revTPSS predicts that thortveitite-type Mg2As2O7 has a computed band gap of 3.68 eV. HSE06@PBE predicts that the (111) surface of fluorite CaF2 (thickness t = 15.9 Å) has a computed band gap of 8.69 eV. Measurements on bulk CaF2 (fluorite, Fm-3m) find a band gap of 12.0 eV. DFT (PBE) predicts that the (10-10) surface of wurtzite InP (thickness t = 7.1 Å) has an ionization potential of 5.11 eV. In the lab, InP (F-43m) shows an ionisation energy of 5.85 eV. DFT (PBEsol) predicts that orthorhombic titanium molybdenum cobalt silicide (TiMo2Co2Si3) [Cmcm] (remark: doubtful: it includes the strain energy of another functional's geometry) has an energy of mixing from Ti3Co2Si3 and Mo3Co2Si3 in the Cmcm structure of -57.62 meV/atom.